Calculated properties

[RPA@r2SCAN] cubic InCuPdHf [F-43m, cubic]: formation energy = -0.5 eV per atom
[r2SCAN] tetragonal BiZnNa [P4/nmm, tetragonal]: formation energy = -0.3 eV per atom
[HSE06] monoclinic InAl5NP3As2 [Pm, monoclinic]: formation energy = -0.5 eV per atom
[HSE06] tetragonal Pd6ZrLa [P4/mmm, tetragonal] (remark: doubtful: it includes the strain energy of another functional's geometry): formation energy = -1.0 eV per atom
[HSE06] CoAg5 [Cmmm] (remark: not the ground state; doubtful: it includes the strain energy of another functional's geometry): formation energy = 0.1 eV per atom
[r2SCAN] rhombohedral In8PAs4Sb3 [R3m, rhombohedral]: formation energy = -0.3 eV per atom
[PBEsol] tetragonal Zn2CdO3 [I-4m2, tetragonal]: formation energy = -1.3 eV per atom
[PET-OMat-S (machine-learned potential)] rhombohedral Al2Zr5Ge3 [R-3m, rhombohedral]: formation energy = -0.4 eV per atom